DFT results

r2SCAN+rVV10 run on free-standing (101) slab of tetragonal (P42/nmc) Hf0.5Zr0.5O2 with 6 cation layers, indexed on a 3.6 × 3.6 × 5.2 Å cell, Hf and Zr in alternate planes, with 2 H2O taken up on each face, doped with 2 N for O and 1 O vacancy per 45 Å² cell, dopants in the outermost cation layer at the face with the higher vacuum level before doping (remark: not checked against measurements; sensitive to the arrangement of H; the k-mesh can miss a band edge) finished: surface ionization energy, face with the higher undoped-film vacuum level = 5.47 eV, ionization energy of the face with the lower pre-doping vacuum level = 5.81 eV, χ at the face whose vacuum level was higher before doping = 1.76 eV, χ at the face whose vacuum level was lower before doping = 2.10 eV, calculated band gap E_g (counting any surface states) = 3.7 eV